Simulation summary

* intermetallic Ni₅Cu₇ (space group No. 12): DFT-r2SCAN plasma frequency 2.81 eV, root mean square (RMS) electron velocity on the Fermi surface 2.17 ×10⁵ m/s, product of electrical resistivity ρ and carrier mean free path λ 15.9 ×10⁻¹⁶ Ω m², lowest Drude plasma frequency 2.53 eV, plasma frequency along the direction where it is highest 2.98 eV, product of resistivity and electron mean free path along the most favourable axis 14.9 ×10⁻¹⁶ Ω m²
* CrSnMoO₆ (chromium tin molybdenum oxide) (space group No. 102): r²SCAN+U 300 K effective density of valence-band states N_V 2.9e+20 per cm³, VB1–VB2 splitting in the spin channel of the VBM 0.00 eV, separation of the valence-band edges of the two spin channels 0.82 eV